Computed values

W$_{3}$In (Pm$\bar{3}$n, cubic) was studied in r²SCAN, where its formation enthalpy equals 0.39 eV/atom.
Within HISS, BaIr$_{2}$As$_{2}$ (I4/mmm, tetragonal) is found to have an atomic volume of 21.1 Å^3/atom.
MoAu (Pmmn, orthorhombic) was studied in GGA-PBEsol, where its mean density of states in a window of roughly ±0.2 eV centred on E$_{F}$ equals 0.649 states/eV per atom, its ⟨v$_{F}$⟩ equals 4.280 10⁵ m/s, its Drude ħω_p (rms average over x, y and z) equals 5.136 eV, its in-plane Drude plasma frequency equals 5.486 eV, its ħω_p,c equals 4.353 eV and its ρ × λ (directional average) equals 10.02 10⁻¹⁶ Ω m².
CaBeSbH (P3m1, trigonal) was studied in AM05, where its conduction-band effective mass equals 0.52 m_0.
Al$_{3}$As$_{2}$Sb (Imm2, orthorhombic) (+3% isotropic strain within the (010) plane) was studied in r²SCAN, where its atomic volume equals 26.1 Å^3/atom.
3R-tantalum disulfide (R3m, rhombohedral) (uniaxially strained by -2% along [0001]) was studied in HSE06+D3(BJ), where its mean density of states in a window of roughly ±0.2 eV centred on E$_{F}$ equals 0.584 states/eV per atom, its ⟨v$_{F}$⟩ equals 3.518 10⁵ m/s, its total energy per atom referenced to zero strain equals 2.064 meV/atom and its uniaxial stress σ (positive in tension) equals -1.852 GPa.
Hf$_{3}$TiP$_{4}$ (P3m1, trigonal) was studied in GGA-PBEsol, where its frequency of the lowest Γ-point optical mode (negative values denote imaginary frequencies) equals 90.38 1/cm.
NaBC (P6$_{3}$/mmc, hexagonal) (+3% isotropic strain within the (0001) plane) was studied in LDA, where its calculated VBM–CBM gap equals 1.20 eV.
WRhCu$_{2}$ (P4/mmm, tetragonal) was studied in SG4 (remark: without LO-TO splitting), where its highest Γ-point phonon frequency equals 232 1/cm.
Within r2SCAN+SOC, Ba2Fe2OS2F2 (I4/mmm) is found to have a total magnetic moment per atom of 0.89 μB/atom.
Within GGA-PBEsol, BaAg$_{2}$SnS$_{4}$ (I222, orthorhombic) (uniaxially strained by -3.6% along [010]) is found to have a total energy per atom referenced to zero strain of 3.110 meV/atom and a uniaxial stress σ (positive in tension) of -1.157 GPa.
Within revTPSS, AsB$_{3}$O$_{6}$ (C2, monoclinic) (remark: doubtful: it includes the strain energy of another functional's geometry) is found to have a formation enthalpy of -2.04 eV/atom.